Crystal; Symmetry; Case; Method; Remark; Highest phonon wavenumber at q = 0 (without LO–TO splitting) [1/cm]
Ba1 F6 Pb1; R-3, #148; strained +4.5% in shear between [1-100] and [0001]; DFT-r2SCAN; without LO-TO splitting; 514